Simulation summary

1. spinel tin(IV) nitride in Fd-3m: DFT-r2SCAN formation energy from the elements 0.08 eV atom⁻¹